1. Sr2Au3Ga4Sb (C222), Li at the Ga position (site 2 of 3), 1 in 12: HSE06 DOS near E_F (about ±0.4 eV) 0.349 states/eV per atom
2. Al6P3AsSb2 (P3m1), Si substituting for Al (site 4 of 6), 1 in 18: PET-OMat-S (machine-learned potential) substitution energy E_sub 0.76 eV